Computed values

[HSE] SrAg3Ga2 (space group C2/m), (110) surface, 4.1 Å film (remark: doubtful: it includes the strain energy of another functional's geometry): specific surface energy = 0.79 J m⁻²
[HISS] AgCu5 (space group P4/mmm), (110) surface, 7.5 Å film: calculated band gap = 0.00 eV
[DFT-LDA] AgCu2BiF8 (space group I-4), neutral Cu vacancy (site 1 of 2), 24-atom cell (remark: doubtful): total spin magnetic moment of the cell = 0.161 μB, maximum local spin moment = 0.545 μB
[GGA-PBEsol] Hf₆In₂S(111) surface (space group Fm3̄m, no. 225), 21.0 Å film: work function φ = 4.09 eV
[PET-OMat-S (machine-learned potential)] Ta₄Ti₃VFe₄ (space group P2/m, no. 10): isotropic shear modulus μ (Hill approximation) = 76.48 GPa, VRH-averaged elastic modulus E = 201.2 GPa, Γ-point frequency of the computational cell's topmost phonon branch = 391.0 cm-1, excess enthalpy over a mechanical mixture of Imma TaVFe and Imma TaTiFe = 3.644 meV atom⁻¹, VRH Poisson's ratio = 0.315, longitudinal sound velocity vl (polycrystalline) = 5.129 km s⁻¹
[r2SCAN+SOC] Ta₂S, Cl substituting for S in a sheet, 1 in 8 (remark: doubtful: it includes the strain energy of another functional's geometry): substitution energy = 0.76 eV
[rVV10] Bi₂Sb₄S₂Te₇ (space group P3m1, no. 156), neutral vacant S site (3-fold site), 45-atom cell, from the pure elements: formation enthalpy = 1.45 eV
[GGA-PBEsol] LaScGa2 (space group Fm-3m), (110) surface, 12.5 Å film: DOS within ~0.2 eV of EF = 0.728 states/eV per atom